Simulation summary

bare (10-10) surface of AlN, ordered monolayer of the phosphonic acid C6H2F5O3P (R-PO(OH)2 → RPO3H* + H*, R = pentafluorophenyl, H* on a surface anion), 4.32 molecules per nm², 2 per cell / BEEF-vdW on rev-vdW-DF2 geometries (remark: this kind of calculation missed its lab check; such changes were mostly too negative; protons moved, so the layer isn't quite the equation's product; the molecules pull a cation off the surface, and may etch it) / change in work function on coating (the step in the vacuum level, with no band bending): 1.01 eV
clean Cu(100), ordered monolayer of the carboxylic acid C12H25NO2 (R-COOH → RCOO* + ½ H2, R = 11-aminoundecyl), 3.94 molecules per nm², 1 per cell / r2SCAN+rVV10 on rev-vdW-DF2 geometries (remark: this kind of calculation missed its lab check; such changes were mostly too negative) / change in work function on coating: -0.60 eV